Calculated properties

[a mean-field microkinetic model on RPBE//rev-vdW-DF2 (worse than guessing on published processes)] thermal ALD of Pt on Pt(111) from MeCpPtMe3, then CH₃CH(CH₃)OH, doses: 10 Pa for 2 s then 100 Pa for 10 s, with 5 s purges (remark: this model missed its lab check; the model has no sink for the precursor's carbon, so any that stays limits growth; no growth of Pt; that may be false, as this functional puts deposition too far uphill): net growth per cycle (GPC) of Pt at 100 °C = 0.00 atoms/nm², net growth per cycle (GPC) of Pt at 200 °C = 0.00 atoms/nm², net growth per cycle (GPC) of Pt at 300 °C = 0.00 atoms/nm², net growth per cycle (GPC) of Pt at 400 °C = 0.00 atoms/nm²